Computed values

We ran r²SCAN on Al3Ga3Os6Ru3GeSi8 [P-1, No. 2] and found that its volume is 14.3 Å³ per atom.
When TiZr3Te4 [P-6m2, No. 187] is calculated with r²SCAN, the net moment is 0.00 μB per atom.
When AlAg2BSe4 [I-4, No. 82] is calculated with strained cells' levels (r2SCAN, without spin-orbit coupling), the electrons' deformation potential is 6.1 eV.
When NaCaI3 [R3c] is calculated with r²SCAN, the shear modulus is 8 GPa and the Young's modulus is 21 GPa.
We ran Boltzmann equation in PET-MAD, on a structure that the potential relaxed and DFT didn't on HfO2 [Pbcn] (temperature: 300, grain: 20) and found that its mean lattice thermal conductivity at 300 K by the Boltzmann equation in a learned potential is 12.55 W/(m K), its lattice thermal conductivity in its best direction at 300 K by the Boltzmann equation in a learned potential is 14.46 W/(m K), its lattice thermal conductivity in its worst direction at 300 K by the Boltzmann equation in a learned potential is 8.76 W/(m K), its ratio of the best direction's lattice thermal conductivity to the worst's at 300 K by the Boltzmann equation in a learned potential is 1.65, its mean lattice thermal conductivity with one isotope of each element at 300 K by the Boltzmann equation in a learned potential is 12.60 W/(m K) and its mean width of the phonons, as a share of their frequency, at 300 K by the Boltzmann equation in a learned potential is 1.40 %. When HfO2 (phase not stated) is measured, the thermal conductivity is 1.73 W/(m K) (ceramic, density 9.0 g/cm3).
When FeCo6Ni [Fm-3m] is calculated with r²SCAN, the density is 8.91 g/cm³, the energy above competing phases is 66 meV/atom, the cohesive energy is 4.71 eV/atom and the states at Fermi level is 0.61 per eV per atom.
When Ta2SmLaO8 [P2_1, No. 4] is calculated with r²SCAN, the bulk modulus is 149 GPa.
When SnHfGeO6 [Pna2_1, No. 33] is calculated with r²SCAN, the shear modulus is 91 GPa and the Young's modulus is 237 GPa.
When Al2SiTe [I-42d] (temperature: 300) is calculated with Boltzmann equation in r2SCAN, the mean lattice thermal conductivity in r2SCAN at 300 K is 15.7 W/(m K), the lattice thermal conductivity in its worst direction at 300 K by the Boltzmann equation in r2SCAN is 14.78 W/(m K), the ratio of the best direction's lattice thermal conductivity to the worst's at 300 K by the Boltzmann equation in r2SCAN is 1.09, the mean width of the phonons, as a share of their frequency, at 300 K by the Boltzmann equation in r2SCAN is 0.70 % and the share of the lattice thermal conductivity that is tunnelling between modes at 300 K by the Boltzmann equation in r2SCAN is 1.00 %.
We ran r2SCAN, with independent particles on NbP2 [Cmc2_1, No. 36] and found that its film's extinction coefficient k at 365 nm is 2.33 and its film's refractive index n at 365 nm is 3.60.
We ran r²SCAN on VIrK2O6 [Fm-3m, No. 225] and found that its largest atomic moment is 0.72 μB, its magnetisation is 0.19 T, its size of the spin polarisation at Fermi level is 2 % and its lead of parallel spins over the best other order is 6 meV per magnetic atom.
We ran DD-RSH-CAM with spin-orbit coupling on CdI [P-3m1, No. 164] and found that its computed band gap is 3.09 eV.